According to r²SCAN on r²SCAN+rVV10 geometries, a surface Ru atom (bonded to 9 Ru, and to O of the adsorbate; 1.2 Å below the adsorbate-free surface's top heavy atom; one of 2 alike) beside reacted O3 (split into O (on Ru) and O2 (on Ru)) on Ru(0001)-(2×2) with 0.25 ML of O in hcp sites (adsorbed at a surface density of 0.99 × 10¹⁴ per cm²) (remark: other products may be lower) has a Bader atomic charge q(Ru) in the electronic ground state of 0.26 e, a Q_Bader of Ru (final state, incl. core-hole charge) of -0.06 e and a range (max − min) of Ru 3d5/2 shifts over like atoms in the initial-state approximation of 0.13 eV.